Calculated properties

r2SCAN+rVV10 predicts that (001)-oriented polar orthorhombic Hf0.5Zr0.5O2 (space group Pca2_1) between short-circuited (110)-oriented platinum electrodes (8 cation layers, ordered cation arrangement, fcc platinum pseudomorphic to the film, single ferroelectric domain, abrupt junctions, P relative to centrosymmetric cubic fluorite) (remark: not checked against measurements; the electrode is strained by up to 5.7%; an electrode reconstructed) has a P_⊥(mid-film)/P_⊥(bulk) of 114 %. r2SCAN+rVV10 predicts that a tetragonal P4mm BaTiO3(001) slab between two Ir-terminated IrAl(001) contacts held at the same potential (film: 17 cation layers, termination: BaO, electrodes: IrAl (CsCl prototype) strained to the film, model: abrupt single-domain) (remark: not checked against measurements; the electrode is strained by up to 6.2%; carriers spilled into the film in r2SCAN+rVV10, so barriers and fields reflect a pinned band edge, not the interface) has a P_⊥(mid-film)/P_⊥(bulk) of 121 %. r2SCAN+rVV10 predicts that the Ru(0001)/w-AlN(0001)/Ru(0001) junction in short circuit (12 cation planes thick, hcp Ru strained to fit the film, abrupt single-domain model) (remark: not checked against measurements) has a P_⊥(mid-film)/P_⊥(bulk) of 100 %. r2SCAN+rVV10 gives a short-circuited SrVO3/PbTiO3/SrVO3 (001) capacitor with a tetragonal P4mm film and VO2-terminated electrodes (ferroelectric thickness 17 cation layers, PbO terminal planes, cubic perovskite SrVO3 contacts strained to match the film, ideally abrupt interfaces, one domain) (remark: not checked against measurements; carriers spilled into the film in r2SCAN+rVV10, so barriers and fields reflect a pinned band edge, not the interface) a P_⊥(mid-film)/P_⊥(bulk) of 80 %. r2SCAN+rVV10 gives the short-circuited Pt/BaTiO3/Pt heterostructure (tetragonal P4mm film, all layers (001)-oriented) (21 cation planes thick, ending in TiO2, fcc Pt strained to fit the film, abrupt single-domain model) (remark: not checked against measurements; carriers spilled into the film in r2SCAN+rVV10, so barriers and fields reflect a pinned band edge, not the interface) a P_⊥(mid-film)/P_⊥(bulk) of 83 %. r2SCAN+rVV10 predicts that a wurtzite-phase ZnO(0001) layer between two iridium (111) contacts held at the same potential (8 cation planes in the film, lattice mismatch taken up by straining the fcc iridium, sharp-interface monodomain model) (remark: not checked against measurements; carriers spilled into the film in r2SCAN+rVV10, so barriers and fields reflect a pinned band edge, not the interface) has a P_⊥(mid-film)/P_⊥(bulk) of 103 %. r2SCAN+rVV10 predicts that a polar Pca2_1 Hf0.5Zr0.5O2(001) slab between the Ti faces of two TiN(111) electrodes shorted together (8 cation planes thick, ordered alloy, rock-salt TiN strained to fit the film, abrupt single-domain model, polarization counted from cubic fluorite, with 1 O added for each outermost cation at its top interface, polarized away from the top interface) (remark: not checked against measurements; the film became distorted at an interface) has a P_⊥(mid-film)/P_⊥(bulk) of 80 %. r2SCAN+rVV10 predicts that a short-circuited IrAl(110)/ZrO2(001)/IrAl(110) capacitor with a ferroelectric Pca2_1 film (monodomain ferroelectric 8 cation layers thick, CsCl-phase IrAl strained to be commensurate with it, sharp interfaces, zero of polarization at cubic fluorite) (remark: not checked against measurements) has a P_⊥(mid-film)/P_⊥(bulk) of 107 %. r2SCAN+rVV10 gives (001)-oriented polar orthorhombic HfO2 (space group Pca2_1) between short-circuited (110)-oriented molybdenum electrodes (monodomain film of 6 cation layers, body-centered cubic molybdenum strained to match it, abrupt interfaces, cubic fluorite as the nonpolar reference) (remark: not checked against measurements; the film is so thin that its interfaces distort its middle) a P_⊥(mid-film)/P_⊥(bulk) of 106 %. r2SCAN+rVV10 predicts that the Ti(0001)/w-Ga0.67Sc0.33N(0001)/Ti(0001) junction in short circuit (monodomain film with 8 cation planes, chemically ordered with the minority cation in zigzag chains, lattice mismatch taken up by straining the hcp Ti) (remark: not checked against measurements; an electrode reconstructed; an interface reacted) has a P_⊥(mid-film)/P_⊥(bulk) of 103 %. r2SCAN+rVV10 predicts that a shorted capacitor of wurtzite Al0.75Sc0.25N (0001) between Si-ended CoSi2(111) electrodes (8 cation planes thick, ordered alloy with zigzag chains of the rarer cation, fluorite-type CoSi2 strained to fit the film, abrupt single-domain model) (remark: not checked against measurements; an electrode reconstructed) has a P_⊥(mid-film)/P_⊥(bulk) of 101 %. r2SCAN+rVV10 predicts that the short-circuited Cu/PbZr0.5Ti0.5O3/Cu heterostructure (tetragonal P4mm film, all layers (001)-oriented) (17 cation planes thick, ending in (Zr,Ti)O2, ordered alloy, fcc Cu strained to fit the film, abrupt single-domain model) (remark: not checked against measurements) has a P_⊥(mid-film)/P_⊥(bulk) of 92 %. r2SCAN+rVV10 predicts that a wurtzite-phase Al0.75Sc0.25N (0001) layer between two grounded Ti-terminated TiB2 (0001) contacts (abrupt-interface single-domain slab with 8 cation planes, minority cations forming ordered zigzag chains, film lattice imposed in plane on AlB2-type TiB2) (remark: not checked against measurements; the electrode is strained by up to 6.8%) has a P_⊥(mid-film)/P_⊥(bulk) of 102 %. r2SCAN+rVV10 predicts that a wurtzite-phase Al0.75Sc0.25N(0001) layer between two molybdenum (110) contacts held at the same potential (8-cation-layer monodomain film, minority cations ordered in zigzag chains, sharp interfaces, bcc Mo electrodes strained to the film lattice) (remark: not checked against measurements; the electrode is strained by up to 6.3%) has a P_⊥(mid-film)/P_⊥(bulk) of 103 %. r2SCAN+rVV10 predicts that a wurtzite-phase Al0.75Sc0.25N(0001) layer between two tungsten (110) contacts held at the same potential (8-cation-layer monodomain film, minority cations ordered in zigzag chains, sharp interfaces, bcc W electrodes strained to the film lattice) (remark: not checked against measurements; the electrode is strained by up to 6.7%) has a P_⊥(mid-film)/P_⊥(bulk) of 103 %. r2SCAN+rVV10 predicts that a shorted capacitor of wurtzite AlN (0001) between Pt(111) electrodes (8 cation planes thick, fcc Pt strained to fit the film, abrupt single-domain model) (remark: not checked against measurements; an electrode reconstructed) has a P_⊥(mid-film)/P_⊥(bulk) of 100 %. r2SCAN+rVV10 predicts that a short-circuited SrIrO3/PbZr0.5Ti0.5O3/SrIrO3 (001) capacitor with a tetragonal P4mm film and IrO2-terminated electrodes (17 cation planes thick, ending in PbO, ordered alloy, cubic perovskite SrIrO3 strained to fit the film, abrupt single-domain model) (remark: not checked against measurements) has a P_⊥(mid-film)/P_⊥(bulk) of 90 %. r2SCAN+rVV10 predicts that a wurtzite AlN(0001) film sandwiched between Si-terminated NiSi2(111) electrodes under short-circuit conditions (8-cation-layer film, CaF2-type NiSi2 strained to the film lattice, abrupt monodomain model) (remark: not checked against measurements; the electrode is strained by up to 5.8%; an electrode reconstructed) has a P_⊥(mid-film)/P_⊥(bulk) of 102 %. r2SCAN+rVV10 predicts that a shorted capacitor of polar (Pca21) Hf0.5Zr0.5O2 (001) between Mo(001) electrodes (8 cation planes thick, ordered alloy, bcc Mo strained to fit the film, abrupt single-domain model, polarization counted from cubic fluorite) (remark: not checked against measurements; the electrode is strained by up to 5.6%) has a P_⊥(mid-film)/P_⊥(bulk) of 108 %. r2SCAN+rVV10 predicts that a short-circuited Ni(111)/Hf0.5Zr0.5O2(111)/Ni(111) capacitor with the film in the ferroelectric Pca2_1 phase (6 cation layers, ordered cation arrangement, fcc nickel pseudomorphic to the film, single ferroelectric domain, abrupt junctions, P relative to centrosymmetric cubic fluorite) (remark: not checked against measurements) has a P_⊥(mid-film)/P_⊥(bulk) of 103 %. r2SCAN+rVV10 gives (001)-oriented polar orthorhombic HfO2 (space group Pca2_1) between short-circuited (111)-oriented platinum electrodes (8 cation layers, mismatch taken up by straining the fcc Pt, abrupt interfaces, no domain walls, P = 0 taken at cubic fluorite) (remark: not checked against measurements; the electrode is strained by up to 6.2%; an electrode reconstructed) a P_⊥(mid-film)/P_⊥(bulk) of 108 %. r2SCAN+rVV10 predicts that a shorted capacitor of polar (Pca21) Hf0.5Zr0.5O2 (001) between N-ended WN(0001) electrodes (8 cation planes thick, ordered alloy, NiAs-type WN strained to fit the film, abrupt single-domain model, polarization counted from cubic fluorite) (remark: not checked against measurements; the electrode is strained by up to 7.2%; the relaxation didn't fully converge; an electrode reconstructed) has a P_⊥(mid-film)/P_⊥(bulk) of 135 %. r2SCAN+rVV10 predicts that a shorted capacitor of tetragonal (P4mm) BaTiO3 (001) between TiN(001) electrodes (17 cation planes thick, ending in TiO2, rock-salt TiN strained to fit the film, abrupt single-domain model) (remark: not checked against measurements; the electrode is strained by up to 6.1%; carriers spilled into the film in r2SCAN+rVV10, so barriers and fields reflect a pinned band edge, not the interface) has a P_⊥(mid-film)/P_⊥(bulk) of 80 %. r2SCAN+rVV10 predicts that the short-circuited Al/BaTiO3/Al heterostructure (tetragonal P4mm film, all layers (001)-oriented) (17 cation planes thick, ending in BaO, fcc Al strained to fit the film, abrupt single-domain model) (remark: not checked against measurements; an electrode reconstructed; carriers spilled into the film in r2SCAN+rVV10, so barriers and fields reflect a pinned band edge, not the interface) has a P_⊥(mid-film)/P_⊥(bulk) of 26 %.